Q: What does r²SCAN give for LaNi2Al [Pmma, no. 51]?
A: The average Bader volume per La atom is 22.1 Å3, the average Bader volume per Ni atom is 16.2 Å3 and the average Bader volume per Al atom is 17.1 Å3.